Q: What does rSCAN give for SnPbGe3SiN8 [Pm] (remark: doubtful)?
A: The hole mass (harmonic mean over directions) is 1.503 m_e.

Q: What does DFT (PBE) give for Fe4Pd2PtNi [C2/m]?
A: The net magnetic moment is 1.6 μB per atom.

Q: What does r2SCAN meta-GGA give for Co2SeO4F2 [C2/c]?
A: The net magnetic moment is 0.0 μB per atom.

Q: What does r2SCAN meta-GGA give for a 2D form of Sn2VSe6?
A: The density of states within about 0.2 eV of the Fermi level is 0.369 states/eV per atom, the spin polarisation near the Fermi level is 72.22 % and the largest spin moment on one atom is 1.338 μB.